| crystal | space group | system | method | remark | result |
|---|---|---|---|---|---|
| GaAs | - | magnesium-for-gallium substitution (MgGa), charge -1, no free-carrier scattering, 1e20 defects/cm³ | PBEsol (partly with r2SCAN force constants) + T-matrix and Boltzmann transport | the same calculation in r2SCAN missed its lab check on dopants that give free carriers; the defect's scattering is probably a little low | lattice thermal conductivity at 300 K (with only the defect's force-constant change) 25.2 W/(m K) |
| a bilayer of MoSSe (S-Mo-Se from the bottom) on WSe2 midway between AbA BcB and AbA CaC stacking | - | sites lettered from the bottom, anions in capitals, strained to a common lattice | rev-vdW-DF2 | not checked against measurements | electrostatic potential step (vacuum above minus below) 603.3 mV |
| one Co atom on free-standing single-layer h-BN from which one hexagonal ring of six atoms is removed | - | - | HSE06+rVV10 on r2SCAN+rVV10 geometries | the same calculation in r2SCAN+rVV10 missed its lab check | binding energy (at its deepest site, against the free atom, positive if bound) 4.38 eV; energy relative to an adatom on the pristine sheet (at its deepest site) -4.12 eV |
| amorphous In-Ga-Zn oxide (In:Ga:Zn = 2:1:1) | - | O atom (neighbours Ga at 1.82 Å (which has 4 O), In at 2.10 Å (5 O), In at 2.17 Å (6 O)), defect-free, quenched sample 5 | DFT-r2SCAN | not checked against measurements; a learned potential made the glass | initial-state O 1s binding-energy shift (relative to its element's mean in the defect-free film) -0.01 eV |
| Ti5Si3 | P63/mcm | interstitial O | r2SCAN + defect scattering theory | not checked against measurements; only the initial slope, as a whole at.% may add far less; may not be converged with the cell's size | residual resistivity in the dilute limit (averaged over directions) 12.4 μΩ cm per at.%; residual resistivity in the dilute limit (along a) 15.4 μΩ cm per at.%; residual resistivity in the dilute limit (along c) 6.54 μΩ cm per at.% |
| WSi2 | I4/mmm, No. 139 | substitutional Ga on the W site at a stacking fault on the (110) plane, with a shift of 1/4[1-11] | DFT-r2SCAN | - | Bader charge of Ga (on the site nearest the fault plane) 0.43 e; distance from Ga to its nearest atom (on the site nearest the fault plane) 2.503 Å; Bader charge of Ga (far from the fault) 0.45 e; distance from Ga to its nearest atom (far from the fault) 2.637 Å; relaxation volume (far from the fault) 4.5 Å³ |
| NaSn2As2 | R-3m | r2SCAN structure | DFT-r2SCAN | without dispersion, so weakly bound layers or chains may lie too far apart | product ρλ of resistivity and mean free path (constant mean free path, along a) 29.4 ×10⁻¹⁶ Ω m²; product ρλ of resistivity and mean free path (constant mean free path, along c) 60.6 ×10⁻¹⁶ Ω m²; product ρλ of resistivity and mean free path (constant mean free path, from the conductivity's mean over directions) 35.5 ×10⁻¹⁶ Ω m² |
| RuAl | Pm-3m | in tension along [211], other stresses relaxed | RPBE | not checked against measurements; in r2SCAN an instability sets in before the peak | engineering tensile strain at the peak stress 20 % |
| α-quartz SiO2 | P3221, No. 154 | complex formed by an oxygen monovacancy and a boron-for-silicon substitution (VO–BSi), charge +1 | DFT-r2SCAN | - | Bader charge of Si (one atom 5.0 Å from the defect's centre) 3.23 e; Bader charge of O (one atom 5.2 Å from the defect's centre) -1.62 e; Bader charge of Si (mean over 2 atoms 5.2 Å from the defect's centre) 3.21 e; Bader charge of O (one atom 6.6 Å from the defect's centre) -1.61 e |
| gas-phase reaction GaH2(OiPr) → GaH3 + Me2CO | - | - | transition-state theory on ωB97M-V//PBE0-D3(BJ) | not checked against measurements; the saddle lies below the separated products | log10 of the high-pressure rate constant in s⁻¹ (200 °C) 0.5; log10 of the high-pressure rate constant in s⁻¹ (300 °C) 2.7; log10 of the high-pressure rate constant in s⁻¹ (400 °C) 4.2 |
| CH3CH2C(O)CHCHCHC adsorbed on Ru(0001) | - | - | rev-vdW-DF2 | - | net Bader charge on the adsorbate -1.06 e; work function change on adsorption (one adsorbate per 1.02 nm²) -0.88 eV; highest harmonic wavenumber of the adsorbate 3053 cm-1 |
| Ga-Zn-O in the amorphous phase (Ga:Zn at. ratio 5:1) | - | O atom (bonded to 3 Ga at 1.82 to 1.98 Å), defect-free, quenched sample 1 | DFT-r2SCAN | such values missed their lab check; a learned potential made the glass | quadrupole coupling C_Q of ¹⁷O 4.85 MHz; field-gradient asymmetry η 0.25 |